Calculated properties

| compound | space group | system | theory | lowest zone-centre optic mode frequency (negative when imaginary) [cm^-1] |
|---|---|---|---|---|
| YAgGa₂Al | I4̄m2 | - | r²SCAN | 71.47 |
| D03 Cu₃Al | - | -0.75% uniaxial strain along [111] | EAM (force field) | 220.1 |
| Nb₂AsP | Imm2 | - | SevenNet-0 (machine-learned potential) | 117.6 |
| Cu₂CdSnS₂Te₂ | Fmm2 | at 0.5 GPa | r²SCAN | 46.39 |